First-principles data

When Sr2TiReO6 [Fm-3m] is calculated with MACE-MPA-0 (machine-learned potential), the V/N is 12.6 Å³/atom.